Computed values

RhLaLi2 (space group Cmcm) was studied in PET-MAD-S 1.6 (machine-learned potential), where its E_form equals -0.32 eV per atom.
CuHg2AlSe4 (space group Cm) (+2% uniaxial strain along [001]) was studied in r2SCAN meta-GGA, where its mean strain normal to the load axis equals -0.406 %.
Within HSE06 hybrid DFT, Al2Cu3CoHf2 (space group P3m1) is found to have an E_form of -0.30 eV per atom.
Within BLYP+D3, C28H24N2O4Se4 (space group P-1) (remark: doubtful: it includes the strain energy of another functional's geometry) is found to have an E_form of -0.13 eV per atom.
Within HSE06 hybrid DFT, Au2NpGe2 (space group I4/mmm) (+0.75% uniaxial deformation along [100]) (remark: not the ground state) is found to have a calculated band gap Eg of 0.00 eV.
Nb2SbO7F (space group Cmmm) (+3% biaxial strain parallel to (001), zero out-of-plane strain) was studied in r2SCAN meta-GGA, where its hole effective mass (harmonic mean over directions) equals 2.409 m_0, its E_strained − E_unstrained equals 34.38 meV per atom and its average of the two in-plane principal stresses (tension taken as positive) equals 14.47 GPa.
Within DFT-LDA, NbGa4Se8 (space group C2/m) is found to have a mean density of states in a window of roughly ±0.4 eV centred on EF of 0.239 states/eV per atom.
Si6H14O5 (space group C2) (at 3 GPa) was studied in HSE06+D3, where its electron effective mass equals 1.08 m_0.
AuZn5 (space group F-43m) was studied in r2SCAN meta-GGA (remark: doubtful: two programs disagree under PBEsol), where its refractive index n (λ = 193 nm) equals 0.633.
Within PBEsol+DMFT, IrCo5Ti6 (space group Immm) is found to have a largest paramagnetic-state d-shell local moment at long times of 0.613 μB, a maximum short-time (τ = 0) d-shell moment of 1.618 μB and a QP mass enhancement of 1.775.
Within EAM (force field), Al3Ti2 (space group I4/mmm) (remark: doubtful: it relaxed to a cell whose proportions differ from the given one's by over 8%) is found to have a softest optical mode frequency at q = 0 (negative if unstable) of 75.40 cm^-1.
Within N12, AlScLu2O6 (space group C2/m) is found to have a calculated band gap Eg of 3.96 eV.
Within optB88-vdW, VTa2TiC3 (space group R3m) is found to have a mean density of states in a window of roughly ±0.2 eV centred on EF of 0.638 states/eV per atom.
Within N12, BiAg2AsSe4 (space group Imma) is found to have an E_form of -0.09 eV per atom.
Within r2SCAN meta-GGA, PbSnIn2Cu8Sb4 (space group Cmmm) is found to have a ρ_calc of 8.144 g cm⁻³, a mean nearest-neighbor separation of 2.675 Å, a unit-cell edge length a of 8.059 Å, a lattice constant b of 10.98 Å, a c-axis lattice parameter of 7.145 Å and a ⟨dNN⟩ (Cu site, 6-fold coordination) of 2.711 Å.
zinc tin nitride (space group Pna21) (with the lattice vectors of ZnGeN2) was studied in r2SCAN meta-GGA, where its hole effective mass (harmonic mean over directions) equals 0.337 m_0.